Calculated properties

the gas-phase oxidative addition of SiH2Cl2 to Ir(acac) to give Ir(SiH2Cl)(acac)Cl (acac: acetylacetonate) was studied in transition-state theory with Eckart tunneling on PW6B95-D3(BJ)//ωB97X-D3(BJ) (remark: the same calculation in ωB97M-V missed its lab check on rates; in ωB97M-V at 300 °C it's limited by collisions, so only an upper bound; overstated, as the saddle lies below the reactants; may be far slower at low pressure), where its log10(k∞/cm³ molecule⁻¹ s⁻¹) at 100 °C equals -9.6, its log10(k∞/cm³ molecule⁻¹ s⁻¹) at 200 °C equals -9.5, its log10(k∞/cm³ molecule⁻¹ s⁻¹) at 300 °C equals -9.5 and its log10(k∞/cm³ molecule⁻¹ s⁻¹) at 400 °C equals -9.5.
Within vdW-DF2, SiH2(NHtBu)2 adsorbed on TiN(111), with a full layer of O in the places of the next N (coverage 0.68 per nm², intact) (remark: an idealized termination; at best metastable, as a reacted form is lower in r2SCAN+rVV10; a bond of the surface opens) is found to have a shortest bond length between an N atom of the adsorbate and an Ti atom of the surface of 2.18 angstrom.
Within r2SCAN+rVV10, the etch step (*O)Si(CH3)3 + HF(g) → *OH + SiF(CH3)3(g) (HF breaking the last Si-O back bond) on hydroxylated α-cristobalite SiO2(101) (4.9 OH/nm², single silanols) (1.63 nm² cell) (remark: not checked against measurements) is found to have an adsorption energy of the pre-reaction complex (negative if exothermic) of -0.73 eV, an overall reaction energy (isolated reactants to isolated products) of -0.16 eV, an adsorbed product complex energy with respect to the isolated reactants of -0.75 eV and a desorption energy E_des of the volatile product of 0.59 eV.
Within RPBE//r2SCAN+rVV10, the reaction Ni(SCH3)2* → Ni vacancy + Ni(SCH3)2(g) at a top Ni atom (originally bonded to 5 Cl) on NiCl2(10-14) surface (1.44 nm² cell) (remark: not checked against measurements; another spin state is close in energy; its electronic state is in doubt) is found to have a desorption energy of the volatile etch product of 1.47 eV.
The reaction MoCl5 → MoCl4* + Cl* on bare (0001) face of cobalt (0.84 nm² cell, gas at 10 Pa) was studied in transition-state theory on optB88-vdW//r2SCAN+rVV10 (remark: r2SCAN+rVV10 missed its lab check on sticking probabilities; an upper limit; no saddle was found), where its log10 of the fraction of impinging molecules that react at 250 °C equals 0.0.
Within LAK on r2SCAN geometries, hexagonal SiC (4H, P6₃mc) with 3.0×10²¹ Ga atoms/cm³ occupying 6.25% of the C positions (periodic array of neutral dopants, site beside 4 Si (hexagonal), at the undoped r2SCAN lattice, site symmetry 3m, no spin-orbit coupling) (remark: not checked against measurements; another form is close in energy, and other methods may prefer it) is found to have a band velocity relative to the undoped band's (corrected for the array's band folding, valence band, at the level that one hole per dopant would reach) of 0.76, a percentage of spectral weight left in the unfolded valence band at the level reached if each dopant contributed one hole of 63 %, a share of the band on Ga (valence band, at the level that one hole per dopant would reach) of 0.5 % and a share of the band on the replaced atom before doping (valence band, at the level that one hole per dopant would reach) of 4.6 %.
Within r2SCAN-D4/SMD//B3LYP-D4, the aqueous cleavage of the Sb-O bond of Sb(OH)2-OSb(OH)2 (a cluster model of the native oxide of a III-V compound of Sb) by acid hydrolysis with H3O⁺ (3 further explicit waters, etchant at 1 mol/L, associative path) (remark: this method missed its lab check; the change with temperature is unreliable; probably too high, as the hydronium must stay beside the bond) is found to have a log10(k_Eyring/s⁻¹) per bond at 80 °C with 1 mol/L etchant of 9.1 and a log10(k_Eyring/s⁻¹) per bond at 160 °C with 1 mol/L etchant of 7.8.
an unsupported (011) nanosheet comprising 8 cationic layers of orthorhombic Pca21-Hf0.5Zr0.5O2 (polar axis c, Hf and Zr in alternate planes, at -3% biaxial strain, bare, faces named by its polarization as cut) was studied in r2SCAN+rVV10 (remark: this method missed its lab check; the film left that phase as it relaxed, and what it became depends on the search), where its interlayer relaxation between cation layers 1 and 2 relative to the bulk (numbered from the positive polar surface) equals -32.8 %, its interlayer relaxation between cation layers 2 and 3 relative to the bulk (numbered from the positive polar surface) equals 35.1 %, its interlayer relaxation between cation layers 3 and 4 relative to the bulk (numbered from the positive polar surface) equals -25.0 %, its interlayer relaxation between cation layers 4 and 5 relative to the bulk (numbered from the positive polar surface) equals 29.8 %, its interlayer relaxation between cation layers 5 and 6 relative to the bulk (numbered from the positive polar surface) equals -25.1 % and its interlayer relaxation between cation layers 6 and 7 relative to the bulk (numbered from the positive polar surface) equals 35.1 %.
one In atom adsorbed on free-standing monolayer h-BN with a six-atom (one-ring) hole whose 6 rim atoms are each capped by one H (at the transition state for passing through) was studied in r2SCAN+rVV10, where its sheet distortion energy (E_dist) equals 1.21 eV.
a two-atom system of uncharged Cd and Cs in free space (lowest electronic state found, classical scattering by the repulsive part of the potential, by centre-of-mass energy) was studied in scalar-relativistic MP2 (remark: not checked against measurements), where its momentum-transfer cross section at 100 eV equals 5.73 Å², its momentum-transfer cross section at 300 eV equals 3.67 Å², its momentum-transfer cross section at 1000 eV equals 2.10 Å² and its momentum-transfer cross section at 3000 eV equals 1.12 Å².
Within RPBE//rev-vdW-DF2, H2* + F* → HF* + H* on tetragonal MoSi2 (112), Si-terminated surface (remark: not checked against measurements) is found to have a reaction energy with each species adsorbed separately of 0.95 eV.
the wet-etch step in which HCl in water breaks the Ti-O bond of the TiO2 cluster model Ti(OH)3-OTi(OH)3 (3 further explicit waters, etchant at 1 mol/L, its parts already together, a path on which the metal first binds the new group) was studied in r2SCAN-D4/SMD//B3LYP-D4 (remark: this method missed its lab check; the metal has fewer neighbors than in many solids, so may react far more easily than its film; the metal may hold too few waters; ωB97M-V's barriers on metals are below measured ones; forms with a further bridge, which can be much lower, were left out), where its effective activation Gibbs energy at 25 °C (maximum rise above the lowest preceding minimum, reactants included) equals 52.8 kJ mol⁻¹ and its per-bond log10 TST rate (rate in s⁻¹) for 1 M preassociated etchant at T = 25 °C equals 3.5.